First-principles data

1. Na4RuN3 (Cc): r²SCAN shifted to the HSE06 gap refractive index extrapolated to infinite wavelength 2.15, ion-clamped dielectric constant 4.64, real part of the complex refractive index at 589 nm 2.09, long-wavelength birefringence 0.327, Δn at 589 nm 0.504, lowest photon energy with direct absorption coefficient α_dir ≥ 1 μm⁻¹ 1.81 eV
2. Zr5Sn3Te (No. 193): r2SCAN wavelength of the reflectance dip 540 nm, reflectivity at the dip 42 %
3. Bi3ScMo2O12 (No. 15): r²SCAN+SOC energy separation of the spin-split valence bands 0.00 meV, k-linear spin-splitting coefficient of the valence band 0.00 eV Å, conduction band spin-splitting energy 0.00 meV, conduction-band spin-splitting coefficient α 0.00 eV Å
4. LaBiS (No. 139): r²SCAN+rVV10 N_5d(EF) of La in states/(eV·La atom) 0.075, N_4f(EF) of La in states/(eV·La atom) 0.013, N_6s(EF) of Bi in states/(eV·Bi atom) 0.023, N_6p(EF) of Bi in states/(eV·Bi atom) 0.14, N_3p(EF) of S in states/(eV·S atom) 0.007
5. Y3Ir2AuIn3 (No. 189): r2SCAN In 5s electron count per atom (filled states) 1.2, occupied In 5s band centre relative to EF -6.02 eV, In 5p electron count per atom (filled states) 2.2, occupied In 5p band centre relative to EF -2.80 eV
6. La2H4Po (R-3m): r2SCAN basal-plane hole effective mass 1.2 m_e, hole effective mass along c 3.4 m_e
7. MgNiMnF6 (No. 163): r²SCAN+U shifted to the HSE06 gap lowest photon energy with direct absorption coefficient α_dir ≥ 1 μm⁻¹ 5.47 eV, calculated absorption onset energy minus bandgap 0.03 eV, lowest photon energy with direct absorption coefficient α_dir ≥ 10 μm⁻¹ 5.54 eV, α at 589 nm (direct transitions only) 0.00 per μm, photovoltaic efficiency limit of a 0.5 μm film from direct optical transitions 0.0 %
8. Co4In (No. 87): r2SCAN volume-normalized absorption cross section of a small nanosphere in water (400–700 nm) 20 μm²/μm³, volume-normalized absorption cross section of a small nanosphere in water (700–1350 nm) 4.9 μm²/μm³